{"formula": "orthorhombic Al4B4P5N3", "sg": "Imm2, no. 44", "xc": "DFT-LDA", "remark": "doubtful: it includes the strain energy of another functional's geometry", "E_mix (ref. AlBN2 and AlBP2, both Imm2) [meV/atom]": 110.1}